We ran LDA against the same structure on PtTl (P6/mmm) (compare: structure) and found that its energy in LDA above the lower structure in its try's report is -5 meV per atom.